| formula | symmetry | functional | formation energy [eV per atom] | measured |
|---|---|---|---|---|
| Ta3Te | C2/m | DFT (r2SCAN) | -0.1 | - |
| Ca2Cu3Mn3Ti2Tc6O24 | P2 | r²SCAN+U | -2.1 | - |
| TaMoO | P-1 | DFT (r2SCAN) | -1.5 | - |
| NiAs-type CoSb | - | DFT (r2SCAN) | 0.0 | formation enthalpy = -42 kJ/mol |
| MnWO₄(SeO₃) | P3̄ | HSE06+D3 | -1.5 | - |
| Cs₃Na₂SiP₃ | Cmce | LAK | -0.5 | - |
| TcAu₂Tl₅ | P1̄ | DFT (r2SCAN) | 0.0 | - |
| Sr₄Co₃RuO₁₂ | P2/m | r²SCAN+U | -2.0 | - |
| Mn3Si | Pm-3m | DFT (r2SCAN) | -0.2 | Mn3Si (Fm-3m): formation enthalpy = -0.356 eV/atom (298 K) |
| Ba₂Mn₂Be₂As₂Te₃ | I4̄m2 | r²SCAN+rVV10 | -0.9 | - |
| ZnAl₂Se₄ | Imma | DFT (r2SCAN) | -0.9 | - |
| Li₃Ag₂Al₅S₁₀ | Pna2₁ | r²SCANh | -1.3 | - |
| Ba₃B₂Te₆ | R3̄c | DFT (r2SCAN) | -1.0 | - |
| PdPtAl4 | P4/mmm | DFT (r2SCAN) | -0.8 | - |
| Zr₂SiN₄ | Pnma | DFT (r2SCAN) | -1.4 | - |
| SrHf2CoP4 | R-3m | DFT (r2SCAN) | -1.1 | - |